low-density amorphous InGaZnO4 (5.53 g/cm³), In atom (bonded to 6 O; 3.83 Å from the defect) at interstitial H (charge -1; as a hydroxyl; nearest metals In at 2.5 Å, Ga at 2.6 Å, In at 2.8 Å, In at 2.8 Å and Zn at 2.9 Å) by LAK on r²SCAN geometries (remark: such values missed their lab check, which had only other elements; a learned potential made the glass; it may ionize in a larger cell; metals trap two of the electrons, and in HSE06 such forms are almost never as stable as charge +1) => ¹¹⁵In NMR quadrupolar coupling parameter C_Q -180 MHz
surface decomposition of SiIOH* to SiOH* + I* on the Si termination of tetragonal-phase WSi2(112) by harmonic transition-state theory on RPBE//rev-vdW-DF2 => log10(k_1/s⁻¹), forward step, T = 200 °C 11.2, log10(k_1/s⁻¹), forward step, T = 300 °C 11.5, log10(k_1/s⁻¹), forward step, T = 400 °C 11.6
LiBaGe2 (Pnma), lattice constants ordered as b < a < c by r2SCAN => cell parameter a 7.426 Å, lattice parameter b 4.647 Å, unit-cell edge length c 11.910 Å
hydrogenated amorphous silicon (a-Si:H) containing 10% hydrogen (H12Si108 supercell), one CO2 molecule, lowest-energy site in one cell, centered 2.53 Å from the nearest atom of the pristine glass, shortest contact O–H 2.52 Å by rev-vdW-DF2 on r²SCAN+rVV10 geometries (remark: not checked against measurements; a learned potential made the glass; for the intact gas, which may also react with the glass) => binding energy of the dissolved species in the host (free gas as zero, negative if bound) -0.26 eV
NH2/NH-terminated a-Si3N4 (4.3 NH2 nm⁻², 4.3 NH nm⁻²), etch step (*N)3Si(NH2) + H2O(g) → (*N)3Si(OH) + NH3(g) (H2O replacing NH2), Si site with initial Si-N bond lengths of 1.72, 1.75, 1.77 and 1.77 Å, cleavage of the 1.72 Å bond, 1.16 nm² surface cell by HSE06-D3(BJ)//r²SCAN+rVV10 (remark: one patch of a glass that a learned potential made; one site of one small amorphous model; the surface is metastable, as it has a lower form) => theoretical thin-slab energy gap before the reaction step, taking surface states into account 4.34 eV, pre-reaction highest occupied energy level of the slab with respect to vacuum -5.17 eV, vacuum-aligned LUMO level of the starting slab -0.83 eV
CCHCHCC adsorbate on Cu(111) by r²SCAN+rVV10//rev-vdW-DF2 (remark: the same calculation in rev-vdW-DF2 missed its lab check) => reaction energy of formation from gaseous CH4 and gaseous H2 8.92 eV
CHCHCHC(CH)CHC adsorbate on Rh(111) by rev-vdW-DF2 => d_min(C–Rh), adsorbate C to surface Rh 1.96 Å, longest C-C bond length in the adsorbate 1.49 Å
one Li adatom on 2% biaxially tensile-strained free-standing monolayer 1H-MoS2 with two S vacancies, one on each face, as near as they can be by HSE06+rVV10 on r²SCAN+rVV10 geometries (remark: the same calculation in r2SCAN+rVV10 missed its lab check; the path crosses beside the opening) => relative energy of the permeation transition state (reference: isolated atom) 1.06 eV, energy relative to an adatom on the pristine sheet at the transition state for passing through 3.35 eV
Pca2₁ ZrO2 with 6.25% Y on cation sites, compensated by vacancies on 1.56% of O sites, Zr30Y2O63 SQS (one configuration), (111) film, in-plane strain 0% biaxial, single domain, long axis labelled 1, polarization axis labelled 3 with its sense taken from the fluorite parent by r2SCAN (remark: not checked against measurements) => stress-form piezoelectric constant (e33) -1.23 C/m2, stress-form piezoelectric constant (e31) -1.48 C/m2, stress-form piezoelectric constant (e32) -1.71 C/m2, stress-form piezoelectric constant (e15) -0.22 C/m2, stress-form piezoelectric constant (e24) 0.72 C/m2
pseudomorphic Nb film on V(100), 1 ML coverage by r²SCAN+rVV10 (remark: the slab's magnetism may be an artefact) => Φ 4.33 eV, min. distance, first deposited layer to substrate vanadium atoms 2.58 Å, Bader partial charge per atom in the first layer -0.22 e, top-layer spin magnetic moment per atom (Hirshfeld, absolute value) 0.01 μB, d-band center (ε_d) of the topmost layer relative to E_F 0.68 eV
gas-phase ligand exchange between InF3 and AlH3 to form InHF2 and AlH2F by ωB97X-D3(BJ) => entropy of reaction at 298 K and 1 bar 16.6 J/(mol K), ZPE correction to ΔH_rxn 3.1 kJ mol⁻¹
CH3CH2CH3_ad → CH3CH2CH2_ad + H_ad on the (010) facet of ScSi terminated by both Sc and Si (axis lengths c < a < b) by r²SCAN+rVV10//rev-vdW-DF2 (remark: not checked against measurements; the program warned about an electronic state) => reaction energy E_rxn, non-interacting separate adsorbates -0.02 eV